crystal; system; functional; remark; V_rel (q = +2, E_F = VBM) [Å³]; relaxation volume for q = +2, E_F at the CBM [Å³]; strain derivative of the defect formation energy, dE_f/dε, for biaxial tension in the (001) plane, q = +2, E_F at the VBM [meV/%]; minimum ∂E_form/∂ε over orientations, uniaxial tension along [100] with lateral relaxation, charge state +2, Fermi level at E_v [meV/%]; maximum strain derivative of the defect formation energy over orientations, uniaxial tension along [100], charge state +2, Fermi level at the VBM [meV/%]
4H-SiC; substitutional S on the C site next to substitutional N on the C site, most favourable atomic arrangement for each defect charge; DD-r2SCAN; "the pair may not be bound; not checked against measurements"; 7.6; 8.6; -274; -120; -102